Within DD-PBE0 on HSE06 geometries, a vacancy of O next to a vacancy of O in α-quartz SiO2 (space group P3221) (charge -1, spin 1/2, about C2 symmetry) is found to have a sum of O atomic spin populations of 0.24 electrons and a sum of Si atomic spin populations of 0.76 electrons.